Simulation summary

Compound, Space group, System, Method, Result
CPTa₂, P6₃/mmc, spin-orbit: if heavy, "the bands' velocities (r2SCAN, with PBEsol's spin-orbit correction)", r2SCAN plasma energy including any spin-orbit correction 5.45 eV
I₃Li₆TaTe₄, R3, temperature: 300, HSE06 hybrid DFT, "phonon thermal conductivity in the direction of highest conductivity at 300 K from HSE06 Boltzmann transport calculations 1.22 W m-1 K-1; HSE06-BTE average κ_lat at 300 K with no isotope scattering 1.22 W m-1 K-1; relative weight of four-phonon processes in the scattering of heat-conducting phonons at 300 K with the HSE06 hybrid functional 27 %; cutoff MFP giving half of the total lattice thermal conductivity at 300 K by the BTE with the HSE06 hybrid functional 52.8 nm; a-axis lattice thermal conductivity at 300 K (BTE, HSE06) 1.22 W m-1 K-1; b-axis lattice thermal conductivity at 300 K (HSE06, phonon BTE) 1.22 W m-1 K-1"
B₆Fe₄O₁₃, I4̄2m, -, r2SCAN+U, bulk modulus B0 191 GPa
S₂TeZn₃, Cmc2₁, temperature: 300, r2SCAN+rVV10, "largest principal value of the r2SCAN BTE lattice thermal conductivity tensor at 300 K 15.54 W m-1 K-1; average lattice thermal conductivity κL at 300 K without isotope scattering (Boltzmann transport equation, r2SCAN) 15.88 W m-1 K-1; 4ph scattering rate Γ_4ph normalised by the total rate for heat-carrying modes at 300 K (BTE with r2SCAN force constants) 19.6 %; phonon mean-free-path at a normalised accumulated thermal conductivity of 0.5 at 300 K (Peierls–Boltzmann equation, r²SCAN) 249.1 nm; phononic thermal conductivity κph parallel to the crystallographic a axis at 300 K from the BTE at the r2SCAN level 14.54 W m-1 K-1; κL along b at 300 K (r2SCAN, phonon BTE) 14.33 W m-1 K-1"
chalcopyrite MgSnAs2, I-42d, -, r2SCAN+rVV10, largest principal value of the r2SCAN BTE lattice thermal conductivity tensor at 300 K 13.43 W m-1 K-1
ordered Cd₀.₂₅Zn₀.₇₅Te, I4̄2m, -, r2SCAN meta-GGA, atomic volume 30.1 Å3/atom
Ga₂NaTe₃Tl, C2/m, -, an optimally tuned hybrid with spin-orbit coupling, computed E_gap 1.46 eV
orthorhombic Ba₂Cu₃LaO₇, -, -, r2SCAN meta-GGA, bulk modulus B0 125 GPa
BaCu2O4, C2/m, temperature: 300, r2SCAN+U, c-axis lattice thermal conductivity at 300 K from the Boltzmann transport equation with r2SCAN+U 2.98 W m-1 K-1
ordered Cd₀.₅Zn₀.₅Sb₂, P2₁2₁2₁, -, r2SCAN+rVV10, D_calc 5.60 g/cm^3; signed distance to the hull of all other phases (positive above) 30 meV atom⁻¹; cohesion energy 2.39 eV atom⁻¹
NZr₂, P4₂/mnm, (101)-oriented surface, r2SCAN meta-GGA, surface energy per unit area 2.31 J m⁻²
AsSTm₂, R3̄m, -, r2SCAN meta-GGA, atomic volume 21.6 Å3/atom